Simulation summary

At the HISS level, O interstitial in amorphous In-Ga-O (In:Ga = 1:1) (site whose q = 0 relaxed structure is a peroxide, cation distances 1.93 Å (Ga) and 1.94 Å (Ga) for one O, 1.98 Å (Ga) and 2.15 Å (In) for the other) (remark: a learned potential made the glass; not checked against measurements, and a related check on crystals missed; one site in one model; includes a lasting rearrangement of the glass) shows a transition level below conduction band (0/-2) of 1.75 eV and a transition level above valence band (0/-2) of 2.04 eV.
According to PW6B95-D3(BJ)//ωB97X-D3(BJ), the ligand-exchange pathway from ReCl$_5$ + Si$_2$H$_6$ to ReHCl$_4$ + SiH$_3$SiH$_2$Cl in the gas phase (remark: not checked against measurements; strong spin-orbit coupling is left out) has a reaction enthalpy at 298 K of -20.2 kJ/mol.
According to LAK on r²SCAN geometries, an O atom (bonded to 1 Ga and 2 Zn; 3.51 Å from the defect) at interstitial H (charge -1; as a hydroxyl; nearest metals Ga at 2.4 Å, In at 2.6 Å, Zn at 2.9 Å, Ga at 3.1 Å and Ga at 3.3 Å) in a-In–Ga–Zn–O with cation ratio In:Ga:Zn = 1:1:2 (remark: such values missed their lab check; a learned potential made the glass; metals trap two of the electrons, and in HSE06 such forms are almost never as stable as charge +1; includes a lasting rearrangement of the glass) has a quadrupole coupling C_Q of ¹⁷O of 3.80 MHz.
At the ωB97M-V/SMD//B3LYP-D4 level, HF-mediated Si–O bond scission in the SiO$_2$ model cluster SiF$_3$-OSiF$_3$ in water (extra explicit waters: 3, etchant: 1 M, mechanism: associative) (remark: this method missed its lab check) shows a gas-phase electronic part of the Gibbs energy barrier at 25 °C of 5.6 kJ/mol, a continuum solvation part of the Gibbs energy barrier at 25 °C of -35.8 kJ/mol, a zero-point part of the Gibbs energy barrier at 25 °C of -0.3 kJ/mol, a thermal enthalpy part of the Gibbs energy barrier at 25 °C of 1.0 kJ/mol and an entropic (-TΔS) part of the Gibbs energy barrier at 25 °C of 52.1 kJ/mol.
At the r²SCAN on r²SCAN+rVV10 geometries level, an O atom (in O2; bonded to O, and to Si of the surface; accepting an H bond from N) of reacted O3 (split into O2 (on Si) and H2NO (with NH2 from the slab, with no bond to the surface)) on (0001) surface of β-Si$_3$N$_4$ with NH$_2$ and NH coverages of 6.0 and 6.0 nm⁻² (adsorbate coverage of 0.67 per nm²) (remark: other products may be lower; less sure, as electrons probably drifted into a level that the hole pulls down) shows a Bader charge of O (with the core hole, counting its charge) of -0.47 e and an adsorbate's gain of Bader electrons with the core hole (which overstates the charge transfer) of 0.38.
According to RPBE on rescaled rev-vdW-DF2 geometries, outward diffusion of N at the Rh(111) surface (the most weakly bound atom of an adsorbed layer of 5.3 N atoms/nm² (3 per cell), with the others left on the surface, from its most stable site up to 2.15 Å deep to that on the surface) (remark: not checked against measurements) has an overall barrier (without zero-point energy) of 0.50 eV.
According to r²SCAN+rVV10, BuPO3H2 adsorbed on Si(100)-(2×1), with one Cl on each dimer atom (coverage 0.42 × 10¹⁴ cm⁻², molecular state) (remark: at best metastable, as a reacted form is lower in r2SCAN+rVV10; a bond of the surface opens) has a deformation energy of the surface of 2.65 eV, a deformation energy of the adsorbate of 0.54 eV, an interaction energy of the deformed adsorbate and surface of -4.02 eV and a nonlocal dispersion term of the adsorption energy of -0.54 eV.
At the transition-state theory on ωB97M-V//r²SCAN+rVV10 level, the reaction C-H* + RuO4 → C-(RuO4·H)* at a full inhibitor layer of acetic acid (bound by AcOH + OH* → C2H3O2* + H2O; 0.7 per nm²) on model SiOCH: methylated a-SiO$_2$, 2.8 Si-CH$_3$ nm⁻², 1.4 OH nm⁻² (A = 1.45 nm², P = 10 Pa) (remark: not checked against measurements; its electronic state is in doubt; one patch of a glass that a learned potential made; the product can fall back, so it assumes a further step that takes 1 s; the slab may have a lower form; with estimated vibrations) shows a log10 of the net rate per site in s⁻¹, ignoring competing reactions (150 °C) of -8.5, a log10 of the net rate per site in s⁻¹, ignoring competing reactions (250 °C) of -6.8 and a log10 of the net rate per site in s⁻¹, ignoring competing reactions (350 °C) of -5.6.